Computed values

According to AM05, trigonal Cd$_{6}$Zn$_{2}$Se$_{5}$Te$_{3}$ in P3m1 has a calculated E$_{LUMO}$ − E$_{HOMO}$ of 0.118 eV.
At the DFT-HSE06 level, Sb substituting for Cd in CdZn4SeTe4 in Cm (1 in 5) shows a calculated E$_{LUMO}$ − E$_{HOMO}$ of 0.961 eV, a total magnetic moment per cell of 1 Bohr magnetons and a maximum atom-resolved spin moment of 0.341 Bohr magnetons.
At the DFT-HSE06 level, the As$_{\mathrm{Sn}}$ defect in atokite (Pd$_{3}$Sn) (1/8 substitution) shows a calculated E$_{LUMO}$ − E$_{HOMO}$ of 0.000 eV.
At the DFT-HSE06 level, the Nb$_{\mathrm{Sn}}$ defect in LiNbO3-type zinc metastannate (dopant: Nb, 12.5%) shows a calculated E$_{LUMO}$ − E$_{HOMO}$ of 0.000 eV.